When tetragonal SnNi2Pd (P4/mmm, No. 123) is calculated with r2SCAN, the bulk modulus B0 is 179 GPa.
We ran TM on tetragonal Pd5PtAs (P4/mmm, No. 123) (-0.75% biaxial strain in the (001) plane) and found that its N(E) within ~0.2 eV of EF is 0.634 states/eV per atom, its ΔE vs. the undeformed cell is 1.405 meV/atom and its average in-plane stress (σxx + σyy)/2 (tensile > 0) is -1.814 GPa.
We ran SG4 on tetragonal Pt7ZrCa2P3 (I-4m2, No. 119) and found that its mean atomic volume is 16.9 A^3/atom.
When orthorhombic Pt8La2P (Amm2, No. 38) is calculated with rMS-RPBEl (remark: doubtful: it includes the strain energy of another functional's geometry), the enthalpy of formation is -0.95 eV per atom.
We ran LDA on triclinic C2H8ClN5O (P-1, No. 2) (-1.5% uniaxial strain along [001]) (remark: doubtful) and found that its CBM effective mass is 5.97 m₀.
We ran LDA on monoclinic C2P2O6Te2 (C2/c, No. 15) (at 6 GPa) and found that its N(E) within ~0.4 eV of EF is 0.157 states/eV per atom.
When tetragonal Cd4BeS5 (I-4, No. 82) (+0.75% biaxial strain in the (001) plane) is calculated with HSE06, the cell parameter a is 9.002 Å, the lattice constant c is 5.638 Å, the density is 4.500 g cm⁻³, the mean nearest-neighbour distance is 2.337 Å, the min. Be–1NN distance is 2.140 Å and the distance from beryllium to the furthest atom in its first coordination sphere is 2.140 Å.
We ran LDA on monoclinic Ge3SiC (Cm, No. 8) and found that its N(E) within ~0.2 eV of EF is 0.040 states/eV per atom.